Simulation summary

G0W0@ωB97X-D3(BJ)//ωB97X-D3(BJ) run on gaseous AlCl2(OSiMe3), name: dichloro(trimethylsiloxo)aluminium (remark: not checked against measurements) finished: ionization energy of occupied level 2, counted from the highest, degenerate levels grouped = 12.0 eV, ionization energy of occupied level 3, counted from the highest, degenerate levels grouped = 12.3 eV, ionization energy of occupied level 4, counted from the highest, degenerate levels grouped = 12.6 eV, ionization energy of occupied level 5, counted from the highest, degenerate levels grouped = 12.6 eV, ionization energy of occupied level 6, counted from the highest, degenerate levels grouped = 12.7 eV, ionization energy of occupied level 7, counted from the highest, degenerate levels grouped = 13.1 eV
G0W0@ωB97X-D3(BJ)//ωB97X-D3(BJ) run on gaseous Ga(SH)3, name: tris(sulfanyl)gallium (remark: not checked against measurements) finished: ionization energy of occupied level 2, counted from the highest, degenerate levels grouped = 11.0 eV, ionization energy of occupied level 3, counted from the highest, degenerate levels grouped = 11.2 eV, ionization energy of occupied level 4, counted from the highest, degenerate levels grouped = 13.1 eV, ionization energy of occupied level 5, counted from the highest, degenerate levels grouped = 14.5 eV, ionization energy of occupied level 6, counted from the highest, degenerate levels grouped = 15.4 eV, ionization energy of occupied level 7, counted from the highest, degenerate levels grouped = 22.4 eV
G0W0@ωB97X-D3(BJ)//ωB97X-D3(BJ) run on gaseous AlMe2(nBu), name: butyldimethylaluminium (remark: not checked against measurements) finished: ionization energy of occupied level 2, counted from the highest, degenerate levels grouped = 9.9 eV, ionization energy of occupied level 3, counted from the highest, degenerate levels grouped = 11.8 eV, ionization energy of occupied level 4, counted from the highest, degenerate levels grouped = 12.1 eV, ionization energy of occupied level 5, counted from the highest, degenerate levels grouped = 12.9 eV, ionization energy of occupied level 6, counted from the highest, degenerate levels grouped = 13.1 eV, ionization energy of occupied level 7, counted from the highest, degenerate levels grouped = 13.5 eV
G0W0@ωB97X-D3(BJ)//ωB97X-D3(BJ) run on gaseous GaMe3(PH3), name: trimethyl(phosphine)gallium (remark: not checked against measurements) finished: ionization energy of occupied level 2, counted from the highest, degenerate levels grouped = 10.6 eV, ionization energy of occupied level 3, counted from the highest, degenerate levels grouped = 13.1 eV, ionization energy of occupied level 4, counted from the highest, degenerate levels grouped = 13.4 eV, ionization energy of occupied level 5, counted from the highest, degenerate levels grouped = 14.0 eV, ionization energy of occupied level 6, counted from the highest, degenerate levels grouped = 14.8 eV, ionization energy of occupied level 7, counted from the highest, degenerate levels grouped = 21.1 eV
G0W0@ωB97X-D3(BJ)//ωB97X-D3(BJ) run on gaseous MgCl(OtBu), name: (tert-butoxo)chloromagnesium (remark: not checked against measurements) finished: ionization energy of occupied level 2, counted from the highest, degenerate levels grouped = 11.6 eV, ionization energy of occupied level 3, counted from the highest, degenerate levels grouped = 12.4 eV, ionization energy of occupied level 4, counted from the highest, degenerate levels grouped = 12.6 eV, ionization energy of occupied level 5, counted from the highest, degenerate levels grouped = 13.1 eV, ionization energy of occupied level 6, counted from the highest, degenerate levels grouped = 13.3 eV, ionization energy of occupied level 7, counted from the highest, degenerate levels grouped = 13.9 eV
G0W0@ωB97X-D3(BJ)//ωB97X-D3(BJ) run on gaseous GaBr3(CO), name: tribromo(carbonyl)gallium (remark: not checked against measurements) finished: ionization energy of occupied level 2, counted from the highest, degenerate levels grouped = 11.0 eV, ionization energy of occupied level 3, counted from the highest, degenerate levels grouped = 11.3 eV, ionization energy of occupied level 4, counted from the highest, degenerate levels grouped = 12.5 eV, ionization energy of occupied level 5, counted from the highest, degenerate levels grouped = 14.4 eV, ionization energy of occupied level 6, counted from the highest, degenerate levels grouped = 17.3 eV, ionization energy of occupied level 7, counted from the highest, degenerate levels grouped = 18.4 eV
G0W0@ωB97X-D3(BJ)//ωB97X-D3(BJ) run on gaseous SbCl2Br, name: bromodichloroantimony (remark: not checked against measurements) finished: ionization energy of occupied level 2, counted from the highest, degenerate levels grouped = 11.1 eV, ionization energy of occupied level 3, counted from the highest, degenerate levels grouped = 11.8 eV, ionization energy of occupied level 4, counted from the highest, degenerate levels grouped = 12.2 eV, ionization energy of occupied level 5, counted from the highest, degenerate levels grouped = 13.1 eV, ionization energy of occupied level 6, counted from the highest, degenerate levels grouped = 13.7 eV, ionization energy of occupied level 7, counted from the highest, degenerate levels grouped = 14.0 eV
G0W0@ωB97X-D3(BJ)//ωB97X-D3(BJ) run on gaseous GaHCl2, name: dichlorohydridogallium (remark: not checked against measurements) finished: ionization energy of occupied level 2, counted from the highest, degenerate levels grouped = 11.9 eV, ionization energy of occupied level 3, counted from the highest, degenerate levels grouped = 12.6 eV, ionization energy of occupied level 4, counted from the highest, degenerate levels grouped = 13.3 eV, ionization energy of occupied level 5, counted from the highest, degenerate levels grouped = 13.4 eV, ionization energy of occupied level 6, counted from the highest, degenerate levels grouped = 16.3 eV, ionization energy of occupied level 7, counted from the highest, degenerate levels grouped = 24.7 eV
G0W0@ωB97X-D3(BJ)//ωB97X-D3(BJ) run on gaseous GaH(OH)2, name: hydridodihydroxogallium (remark: not checked against measurements) finished: ionization energy of occupied level 2, counted from the highest, degenerate levels grouped = 12.0 eV, ionization energy of occupied level 3, counted from the highest, degenerate levels grouped = 12.2 eV, ionization energy of occupied level 4, counted from the highest, degenerate levels grouped = 12.4 eV, ionization energy of occupied level 5, counted from the highest, degenerate levels grouped = 14.2 eV, ionization energy of occupied level 6, counted from the highest, degenerate levels grouped = 16.4 eV, ionization energy of occupied level 7, counted from the highest, degenerate levels grouped = 17.4 eV
G0W0@ωB97X-D3(BJ)//ωB97X-D3(BJ) run on gaseous [LiCl]2, name: lithium chloride dimer (remark: not checked against measurements) finished: ionization energy of occupied level 2, counted from the highest, degenerate levels grouped = 11.1 eV, ionization energy of occupied level 3, counted from the highest, degenerate levels grouped = 11.3 eV, ionization energy of occupied level 4, counted from the highest, degenerate levels grouped = 11.5 eV, ionization energy of occupied level 5, counted from the highest, degenerate levels grouped = 12.2 eV, ionization energy of occupied level 6, counted from the highest, degenerate levels grouped = 23.5 eV
G0W0@ωB97X-D3(BJ)//ωB97X-D3(BJ) run on gaseous AlFI2, name: fluorodiiodoaluminium (remark: not checked against measurements) finished: ionization energy of occupied level 2, counted from the highest, degenerate levels grouped = 10.5 eV, ionization energy of occupied level 3, counted from the highest, degenerate levels grouped = 10.9 eV, ionization energy of occupied level 4, counted from the highest, degenerate levels grouped = 11.7 eV, ionization energy of occupied level 5, counted from the highest, degenerate levels grouped = 13.4 eV, ionization energy of occupied level 6, counted from the highest, degenerate levels grouped = 15.4 eV, ionization energy of occupied level 7, counted from the highest, degenerate levels grouped = 16.9 eV
G0W0@ωB97X-D3(BJ)//ωB97X-D3(BJ) run on gaseous AlMeF2, name: difluoro(methyl)aluminium (remark: not checked against measurements) finished: ionization energy of occupied level 2, counted from the highest, degenerate levels grouped = 14.6 eV, ionization energy of occupied level 3, counted from the highest, degenerate levels grouped = 14.9 eV, ionization energy of occupied level 4, counted from the highest, degenerate levels grouped = 15.0 eV, ionization energy of occupied level 5, counted from the highest, degenerate levels grouped = 15.5 eV, ionization energy of occupied level 6, counted from the highest, degenerate levels grouped = 16.2 eV, ionization energy of occupied level 7, counted from the highest, degenerate levels grouped = 17.2 eV
G0W0@ωB97X-D3(BJ)//ωB97X-D3(BJ) run on gaseous BiH3, name: bismuth trihydride (remark: not checked against measurements) finished: ionization energy of occupied level 2, counted from the highest, degenerate levels grouped = 11.8 eV, ionization energy of occupied level 3, counted from the highest, degenerate levels grouped = 19.5 eV
G0W0@ωB97X-D3(BJ)//ωB97X-D3(BJ) run on gaseous CaO, name: calcium monoxide (remark: not checked against measurements) finished: ionization energy of occupied level 2, counted from the highest, degenerate levels grouped = 6.6 eV, ionization energy of occupied level 3, counted from the highest, degenerate levels grouped = 21.9 eV
G0W0@ωB97X-D3(BJ)//ωB97X-D3(BJ) run on gaseous Sn(OtBu)2, name: bis(tert-butoxo)tin (remark: not checked against measurements) finished: ionization energy of occupied level 2, counted from the highest, degenerate levels grouped = 9.5 eV, ionization energy of occupied level 3, counted from the highest, degenerate levels grouped = 10.0 eV, ionization energy of occupied level 4, counted from the highest, degenerate levels grouped = 10.1 eV, ionization energy of occupied level 5, counted from the highest, degenerate levels grouped = 11.1 eV, ionization energy of occupied level 6, counted from the highest, degenerate levels grouped = 12.1 eV, ionization energy of occupied level 7, counted from the highest, degenerate levels grouped = 12.4 eV
G0W0@ωB97X-D3(BJ)//ωB97X-D3(BJ) run on gaseous AlMe2(NHtBu), name: (tert-butylamido)dimethylaluminium (remark: not checked against measurements) finished: ionization energy of occupied level 2, counted from the highest, degenerate levels grouped = 10.0 eV, ionization energy of occupied level 3, counted from the highest, degenerate levels grouped = 10.9 eV, ionization energy of occupied level 4, counted from the highest, degenerate levels grouped = 11.9 eV, ionization energy of occupied level 5, counted from the highest, degenerate levels grouped = 13.0 eV, ionization energy of occupied level 6, counted from the highest, degenerate levels grouped = 13.1 eV, ionization energy of occupied level 7, counted from the highest, degenerate levels grouped = 13.6 eV